DFT results

The reaction Me* → CH2* + H* (ligand's decomposition on a metal; following CH4 → Me* + H) on bare Mo(110) (1.12 nm² cell) was studied in RPBE//r2SCAN+rVV10 (remark: not checked against measurements), where its reaction energy, E(products) − E(reactants) equals -0.11 eV and its reaction energy to the product at the most stable site found equals -0.22 eV.
Within RPBE//rev-vdW-DF2, the carbon-depositing step CH3C* → CH3* + C* on the (10-11) face of ruthenium (remark: not checked against measurements) is found to have a reaction energy relative to isolated adsorbed species, without coadsorbate interactions of 0.11 eV.
The reaction Ru(PhEt)(Et-chd·H)* + H2 → RuH(PhEt)* + Et-chd·H2 on a-SiO2 with 4.1 OH groups per nm² after chemisorption of Ru(PhEt)(Et-chd) at a surface O-H site to form O-Ru(PhEt)(Et-chd·H)* (1.45 nm² supercell) was studied in optB88-vdW//r2SCAN+rVV10 (remark: not checked against measurements; one patch of a glass that a learned potential made; the precursor's own reaction is doubtful; the slab has a lower form), where its ΔE, separated reactants → adsorbed products equals -0.38 eV, its overall reaction energy, separated reactants to separated products equals 0.51 eV and its energy required to desorb the gaseous product equals 0.89 eV.